Calculated properties

Within r2SCAN, NpTh₂N₅ (C2/c, #15) is found to have an energy of formation of -1.56 eV per atom.